Calculated properties

* Ru (space group P6₃/mmc), Ta-C pair (Ta on Ru's site and interstitial C), 96-site supercell, pair separation 4.55 Å, 1 common host neighbor, C coordinated by 6 Ru: RPBE on rescaled r²SCAN geometries (remark: not checked against measurements; may not be converged with the k-mesh) pair binding energy (positive when binding is favorable) -0.003 eV
* Mo (space group Im-3m), Cu-O pair (Cu on Mo's site and interstitial O), 108-site supercell, 1.96 Å apart, sharing no host neighbours, O beside 5 Mo: RPBE on rescaled r²SCAN geometries (remark: not checked against measurements; the interaction reaches far, so further shells and periodic images may matter) pair binding energy (positive when binding is favorable) 0.873 eV
* Cu (space group Fm3̄m), Ta-P pair (Ta on Cu's site and P on Cu's site), separated by 4.46 Å, their lattice sites by 4.37 Å, 2 host atoms adjacent to both, 108-site supercell: PBEsol on rescaled r²SCAN geometries (remark: the same calculation in r2SCAN missed its lab check on indium's pairs in Cu and Ag) pair binding energy (positive when binding is favorable) 0.031 eV